First-principles data

[HSE06+D3] CTe2 (Pbcn), +2.4% biaxial strain parallel to (001), zero out-of-plane strain (remark: doubtful): me* = 0.82 m_e
[PBEsol] Ca2AlNbO6 (Fm-3m): me* = 0.79 m_e
[BEEF-vdW] Cs2CoSeSF (Cm) (remark: doubtful): me* = 0.98 m_e
[HSE06] Cs2HAuBr6 (I4/mmm): me* = 1.13 m_e
[r²SCAN] Al2SSeTe (P1), P1-ordered, unlike-pair fraction 62%: me* = 0.41 m_e
[PBEsol] Na4CuBr5 (R3m): me* = 0.35 m_e
[r2SCAN+rVV10] BaZrN2 (P4/nmm): me* = 0.31 m_e
[r2SCAN+D3(BJ)] C2H6Mg (P21/c): me* = 0.47 m_e
[N12] Na2ScH5 (P4/mmm): me* = 0.98 m_e
[PBEsol] Kr (Fm-3m): me* = 0.53 m_e; vs experimental value: Kr (solid, Fm-3m): electron mass = 0.5 m_e (from Wannier series of methyl iodide impurity, impurity absorption spectra)
[optB88-vdW] C10H6Cl2N2S2 (P-1), under 3 GPa: me* = 0.77 m_e
[HISS+SOC] AlSbSSe3 (P1): me* = 0.67 m_e
[TASK] MnTcF6 (Fm-3m), ferromagnetic (remark: doubtful): me* = 6.79 m_e
[PBEsol] RbSeO2F (P21/m), -1.6% biaxial strain parallel to (001) (remark: doubtful): me* = 0.98 m_e
[PBEsol] Sn3NO4F3 (R3): me* = 1.93 m_e
[LDA] C2H6Cl5SeTa (Cmc21), +1.12% shear strain between [001] and [100] (remark: doubtful: the cell may not be fully relaxed): me* = 4.52 m_e
[PBEsol] triclinic Mg2V2O7, -0.5% [010] uniaxial strain: me* = 5.42 m_e
[PBEsol] Pb3HfTiMnO9 (P3m1): me* = 0.75 m_e
[HSE06] Cs2NaCoC6N6 (Fm-3m), +2.4% biaxial strain parallel to (001) (remark: doubtful): me* = 5.31 m_e
[optB88-vdW] K6H4ClF (C2/m): me* = 0.54 m_e
[rVV10] C12H12N2Te2 (P-1), under 1 GPa: me* = 0.86 m_e
[r2SCAN+rVV10] C6Cl4O2 (P21/c), at 1.5 GPa (remark: doubtful): me* = 2.84 m_e
[PBEsol] Nb2MoO8 (Cmm2): me* = 1.24 m_e
[PBEsol] wurtzite ZnTe, +2% [11-20] uniaxial strain, lateral dimensions fixed: me* = 0.09 m_e; vs experimental value: unstrained ZnTe (F-43m): electron mass = 0.12 m_e (average weighted mass)
[BEEF-vdW] Cs3Rb2CuBiSb (R3m), under 2 GPa: me* = 0.19 m_e
[PBEsol] KLaI4 (P4/mmm): me* = 1.08 m_e
[GLLB-SC] Ge3Cl4Br2 (P-3m1), at the lattice parameters of Sn3Cl4Br2: me* = 0.75 m_e
[r²SCAN] BiSbOSe2 (Cmc21): me* = 0.44 m_e
[r2SCAN+D3(BJ)+SOC] C2Cl3N (P21/c), under 1.5 GPa: me* = 1.23 m_e
[PBEsol+D3(BJ)] GaAl4PAs4 (Imm2) (remark: doubtful): me* = 0.32 m_e
[PBEsol] Ag4Cl2IBr (Aem2): me* = 0.20 m_e
[PBEsol] Sr2AuAsO6 (C2/m), +0.75% biaxial strain parallel to (010) (remark: doubtful): me* = 3.60 m_e